Sc2TiMnSi2 (P-4m2, No. 115) was studied in DFT-LDA, where its net magnetization equals 0.06 μB/atom.
Within HSE, a (110) film of LaNi3Zn2 (about 12 Å thick (on the ordered crystal's own axes), with Co for the outermost Ni) is found to have a net magnetization of 0.18 μB/atom.
the RhCo3 (0001) surface (P6_3/mmc, No. 194) (6.1 Å thin film) was studied in HSE (remark: doubtful: the cells may be in different spin or electronic states, so their differences needn't come from the stated change), where its net magnetization equals 1.80 μB/atom.
the ScFe6Ge4 (0001) surface (R-3m, No. 166) (6.5 Å thin film) was studied in r²SCAN+rVV10 (remark: not the ground state), where its net magnetization equals 1.51 μB/atom.
Within GGA-PBEsol, a (110) film of Ru2CoCuAl4 (about 8 Å thick, with Ir for the outermost Al) is found to have a net magnetization of 0.12 μB/atom.
Within HSEsol, the BaMo2F8 (010) surface (Immm, No. 71) (4.2 Å thin film) (remark: not the ground state) is found to have a net magnetization of 0.55 μB/atom.
Within r²SCAN, the (110) surface of FeCo5 (P4/mmm) (10.4 Å film) is found to have a net magnetization of 2.04 μB/atom.
FeNiGe4 (Cmmm, No. 65) was studied in r²SCAN, where its net magnetization equals 0.16 μB/atom.